According to r2SCAN+D3(BJ), the (001) surface of SnNb2O6 (C2/c) (8.3 Å film) has an electron affinity of 4.24 eV.
At the hybrid DFT (HSE06) level, KLiMgO2(110) (C2/m, No. 12) (9.5 Å thick film) shows an electron affinity of 1.22 eV.
According to HISS, NaGeBiTe3(11-20) (P3m1, No. 156) (4.3 Å thick film) has an electron affinity of 3.14 eV.
According to r2SCAN+rVV10, a sheet of Mo2SSe2Te (Cm) (2 layers) (remark: doubtful) has an electron affinity of 4.26 eV.
At the DFT (PBEsol) level, TiGeN2O(010) (Cc, No. 9) (12.0 Å thick film) shows an electron affinity of 3.33 eV.
According to DFT (PBEsol), GeSi3(001) (Pmmn, No. 59) (16.4 Å layer with hydrogen surface passivation) has an electron affinity of 3.93 eV.
According to r2SCAN+rVV10, a freestanding sheet of CuC4N2H4Cl2 has an electron affinity of 4.61 eV.
According to PBEsol+D3(BJ), a (010) slab of imiterite (Ag2HgS2) (11.8 Å thick film) has an electron affinity of 4.44 eV.
According to r2SCAN+SOC, CuBiSF2(110) (Cmcm, No. 63) (7.3 Å thick film) has an electron affinity of 3.60 eV.
At the WC level, MgPbSnSe3(11-20) (P3m1, No. 156) (8.3 Å thick film) shows an electron affinity of 3.54 eV.
At the hybrid DFT (HSE06) level, La2ZnVO6(11-20) (R-3, No. 148) (11.1 Å thick film) shows an electron affinity of 3.22 eV.
According to DFT (r2SCAN), the (100) surface of Cd2ZnS3 (Pmn21) (8.0 Å film) has an electron affinity of 4.00 eV.
According to DFT (r2SCAN), RaBe2P2(100) (I4/mmm, No. 139) (5.6 Å thick film) has an electron affinity of 3.59 eV.
According to hybrid DFT (HSE06), RbAu2PSe4(010) (I222, No. 23) (8.0 Å thick film) has an electron affinity of 3.05 eV.
At the hybrid DFT (HSE06) level, LaRhAsF(101) (P4/nmm, No. 129) (3.6 Å thick film) shows an electron affinity of 3.51 eV.
At the rev-vdW-DF2 level, a freestanding sheet of PtSSe (P-3m1, No. 164) (1 layer thick) (remark: doubtful) shows an electron affinity of 4.97 eV.